crystal	space group	case	method	remark	result	lab value
Ta2O5	Cmmm	Mg substituting for Ta, 1 in 8	DD-RSH-CAM	doubtful	computed widest band gap in the vicinity of the Fermi level 1.780 eV	undoped Ta2O5 (phase not stated): band gap 4.2 eV (300 K)
Pb3CdS2Se2	R3m	P substituting for S (next to 3 Cd and 3 Pb), 1 in 8	PBEsol	-	computed widest band gap in the vicinity of the Fermi level 0.358 eV; computed energy of the lowest unoccupied state relative to the highest occupied state 0.000 eV	-
FrPbF3	No. 221	In_Pb, 1 of 7 replaced	HSE06	-	computed widest band gap in the vicinity of the Fermi level 2.612 eV; computed energy of the lowest unoccupied state relative to the highest occupied state 1.022 eV; total magnetic moment per cell 1 μ_B; maximum spin magnetic moment on a single atom 0.452 μ_B	-
Sb2SSeI2	No. 6	Br_S, 1 of 4 replaced	r2SCAN+D3(BJ)	doubtful: it relaxed to a cell whose proportions differ from the given one's by over 8%	computed widest band gap in the vicinity of the Fermi level 1.132 eV; computed energy of the lowest unoccupied state relative to the highest occupied state 0.000 eV	-
In6ReSe7	No. 1	middle one of the dopant pairs	HSE06	-	computed widest band gap in the vicinity of the Fermi level 0.760 eV; computed energy of the lowest unoccupied state relative to the highest occupied state 0.760 eV	-
Ag2AlBO4	No. 82	Cd_Al, 1 of 4 replaced	HSE06	-	computed widest band gap in the vicinity of the Fermi level 1.778 eV; computed energy of the lowest unoccupied state relative to the highest occupied state 0.000 eV	-
ScInGaN3	No. 5	O_i[0], cell size N_atoms = 36	HSE06	-	computed widest band gap in the vicinity of the Fermi level 3.114 eV; computed energy of the lowest unoccupied state relative to the highest occupied state 3.114 eV	-
kawazulite (Bi2Te2Se)	-	Ge_Te, 1 of 14 replaced	LDA	-	computed widest band gap in the vicinity of the Fermi level 0.206 eV; computed energy of the lowest unoccupied state relative to the highest occupied state 0.120 eV	undoped Bi2Te2Se (R-3m): band gap 0.3 eV
trigonal Se	No. 152	Mg_Se, 3.7% Mg substitution	r2SCAN+rVV10	-	computed widest band gap in the vicinity of the Fermi level 0.709 eV; computed energy of the lowest unoccupied state relative to the highest occupied state 0.709 eV	undoped Se (P3121): band gap 1.8 eV (298 K)
monoclinic Ba2TiO4	-	Hf_Ti, 1 of 4 replaced	PBEsol+U	-	computed widest band gap in the vicinity of the Fermi level 4.030 eV; computed energy of the lowest unoccupied state relative to the highest occupied state 4.030 eV	-
InAlAs2	No. 156	Si_Al, 1 of 9 replaced	HSE06	-	computed widest band gap in the vicinity of the Fermi level 0.933 eV; computed energy of the lowest unoccupied state relative to the highest occupied state 0.000 eV	-
AgTlGeF6	No. 149	O_F, 16.7% O substitution	HSE12	doubtful	computed widest band gap in the vicinity of the Fermi level 2.729 eV	-